reaction Ru(C2H5)Cp(CO)2* → Ru(C2H5)(CO)2* + (Cp)* on Ru(10-15) precovered with 8.9 CO per nm², 1.69 nm² surface supercell / rev-vdW-DF2 (remark: the barrier may be far too high, as the path may not begin at the reactant's lowest pose; DFT didn't follow the whole path) / Ru-C distance in the transition state (breaking bond) 2.69 Å / magnitude of the transition state's imaginary frequency (rigid slab) 34 cm-1 / net Bader charge on the adsorbate in the transition state -0.80 e / zero-point correction to the forward barrier -0.09 eV